At the r²SCAN level, diffusion of the Ti self-interstitial along the (101) twin boundary in C54 TiSi2 (with a the shortest axis and c the longest) (remark: not checked against measurements) shows a segregation energy from the same defect in bulk TiSi2 (negative if bound) of 0.03 eV.